When a Cl atom (in Cl3Hf; bonded to Hf, and to Cu of the surface; one of 2 alike) of the adsorbed product of the step HfCl4 → HfCl3* + Cl* on Cu2O(111) (clean surface) (surface coverage 0.81 nm⁻²) is calculated with r2SCAN ΔSCF on r2SCAN+rVV10 geometries (remark: not checked against measurements; another termination may be more stable; the surface is metastable, as it has a lower form; the product may have lower forms; less sure, as electrons probably drifted into a level that the hole pulls down), the Cl 2p3/2 binding energy minus that of Cl bonded to Hf in gaseous HfCl4 is -1.97 eV and the final-state term of ΔBE(Cl 2p3/2) vs. gas-phase HfCl4 (reference Cl bonded to Hf) is -1.85 eV.